DFT results

MoRu6Al5 in Immm by r2SCAN meta-GGA → elastic shear modulus 123 GPa, E 314 GPa, Poisson ratio (ν) 0.28, density ρ 8.57 g/cc, modulus of hydrostatic compression 236 GPa, elastic anisotropy (universal index) 0.00
NiInCr4Se8 in F-43m by r2SCAN meta-GGA → elastic shear modulus 32.2 GPa, E 84.3 GPa, Poisson ratio (ν) 0.31, density ρ 5.66 g/cc, modulus of hydrostatic compression 73.1 GPa, elastic anisotropy (universal index) 0.06